First-principles data

r2SCAN meta-GGA run on rhombohedral perovskite LaCuO₃, +1.2% uniaxial strain along [11-20] (remark: without LO-TO splitting) finished: highest phonon wavenumber at q = 0 (without LO–TO splitting) = 588 cm⁻¹
r2SCAN meta-GGA run on CdZn₄S₃Te₂ [R3m], at 2 GPa (remark: without LO-TO splitting) finished: highest phonon wavenumber at q = 0 (without LO–TO splitting) = 344 cm⁻¹
PET-OMat-S+D3(BJ) (machine-learned potential) run on Sn₃PtS₆Se₂ [P3m1], +2.4% uniaxial strain along [11-20] (remark: without LO-TO splitting) finished: highest phonon wavenumber at q = 0 (without LO–TO splitting) = 342 cm⁻¹
MACE-MPA-0 (machine-learned potential) run on Pt₂Co₃ [R-3m], on the lattice of Pt2Cu3 (remark: without LO-TO splitting) finished: highest phonon wavenumber at q = 0 (without LO–TO splitting) = 232 cm⁻¹
HSE06 hybrid DFT run on A15 V₃Pt [Pm-3n], +1.5% uniaxial strain along [110], other dimensions held (remark: without LO-TO splitting) finished: highest phonon wavenumber at q = 0 (without LO–TO splitting) = 277 cm⁻¹
HSE06 hybrid DFT run on LaNi₃Cu₂ [P6/mmm] (remark: without LO-TO splitting) finished: highest phonon wavenumber at q = 0 (without LO–TO splitting) = 284 cm⁻¹
PET-MAD-S 1.6 (machine-learned potential) run on KNa₂SbSe₃S [Cm] (remark: without LO-TO splitting) finished: highest phonon wavenumber at q = 0 (without LO–TO splitting) = 364 cm⁻¹
GGA-PBEsol run on AgSeF₆ [Fm-3m], on the lattice of AgTeF6 (remark: without LO-TO splitting) finished: highest phonon wavenumber at q = 0 (without LO–TO splitting) = 435 cm⁻¹
CHGNet 0.3.0 (machine-learned potential) run on TiVMo₂O₆ [R3] (remark: doubtful: it relaxed to a cell whose proportions differ from the given one's by over 8%; without LO-TO splitting) finished: highest phonon wavenumber at q = 0 (without LO–TO splitting) = 461 cm⁻¹
GGA-PBEsol run on WN₂ [P-6m2], -1.2% biaxial strain in the (10-10) plane (remark: without LO-TO splitting) finished: highest phonon wavenumber at q = 0 (without LO–TO splitting) = 1152 cm⁻¹
GGA-PBEsol run on CdMgS2 [P4/mmm] (remark: without LO-TO splitting) finished: highest phonon wavenumber at q = 0 (without LO–TO splitting) = 274 cm⁻¹
r2SCAN meta-GGA run on CdRh₂Sn [Fm-3m] (remark: without LO-TO splitting) finished: highest phonon wavenumber at q = 0 (without LO–TO splitting) = 180 cm⁻¹
HSE06 hybrid DFT run on Ca₂BiSb₂ [Immm], -2.4% biaxial strain in the (100) plane (remark: without LO-TO splitting) finished: highest phonon wavenumber at q = 0 (without LO–TO splitting) = 195 cm⁻¹
HSE06+D3 run on HfRuI₆ [P-31m] (remark: without LO-TO splitting) finished: highest phonon wavenumber at q = 0 (without LO–TO splitting) = 208 cm⁻¹
r2SCAN meta-GGA run on SrMg2P2 [I4/mmm] (remark: without LO-TO splitting) finished: highest phonon wavenumber at q = 0 (without LO–TO splitting) = 362 cm⁻¹
DFT-LDA run on HfIr₃ [Pm-3m] (remark: without LO-TO splitting) finished: highest phonon wavenumber at q = 0 (without LO–TO splitting) = 182 cm⁻¹